DFT results

Q: What does r²SCAN give for monoclinic KPb2O4 in P2/m, no. 10?
A: The formation enthalpy is -1.13 eV atom⁻¹.

Task: estimate the r²SCAN result for tetragonal LaCoGe3 in I4mm, no. 107.
Answer: formation enthalpy -0.57 eV atom⁻¹